{"formula": "Ge2STe", "sg": "Cm", "xc": "r2SCAN0", "calculated band gap [eV]": 1.44}
{"formula": "Cs2TlVSe4", "sg": "I-42m", "case": "-2.25% uniaxial strain along [110]", "xc": "HSE", "remark": "without LO-TO splitting", "top zone-centre optical mode [cm⁻¹]": 387}